Simulation summary

Ga3B5In4P8As4 (C2); DFT (PBEsol); energy of mixing from Ga2InP2As and B2InP2As in the Pmm2 structure 34.61 meV/atom
double perovskite Ca2CoWO6; DFT (PBEsol) (remark: doubtful); calculated widest gap near the Fermi level 0.664 eV